First-principles data

According to r2SCAN with HSE06 band edges, carbon incorporated on the oxygen sublattice in Sn3O4 (space group P4_2/mbc, tetragonal) (Wyckoff site 8h, x = 0.1, y = 0.62, z = 0, growth conditions giving the lowest defect formation energy) (remark: further charges may be stable) has a formation energy with Fermi level in mid gap of 3.29 eV. At the r2SCAN with HSE06 band edges level, hydrogen at an interstitial site in CaB2C2 (space group I4/mcm, tetragonal) (growth conditions most conducive to defect formation) shows a formation energy with Fermi level in mid gap of 1.04 eV. At the r2SCAN with HSE06 band edges level, interstitial Zn in Mg3ZnO4 (space group P4/mmm) (in the growth that favours it most) (remark: further charges may be stable) shows a formation energy with Fermi level in mid gap of 5.41 eV. According to r2SCAN+rVV10 with HSE06 band edges, lithium incorporated on the mercury sublattice in Hg2MgS3 (space group Cmc2_1, orthorhombic) (growth conditions most conducive to defect formation) (remark: further charges may be stable) has a formation energy with Fermi level in mid gap of 0.32 eV. According to r2SCAN+rVV10 with HSE06 band edges, phosphorus incorporated on the silicon sublattice in SmCsSiS4 (space group P2_12_12_1, orthorhombic) (growth conditions most conducive to defect formation) has a formation energy with Fermi level in mid gap of 0.25 eV. At the r2SCAN with HSE06 band edges level, N on Se's site in HgBeSe2 (space group Pna21) (site 4a at 0.05 0.6 0.67, in the growth that favours it most) shows a formation energy with Fermi level in mid gap of 2.42 eV. According to r2SCAN+rVV10 with HSE06 band edges, interstitial H in Sr3AlP3 (space group Cmce) (in the growth that favours it most) has a formation energy with Fermi level in mid gap of 0.85 eV. At the r2SCAN with HSE06 band edges level, Cl on O's site in AgCuO2 (space group C2/m) (in equilibrium with the phases into which the crystal would decompose) shows a formation energy with Fermi level in mid gap of 1.62 eV.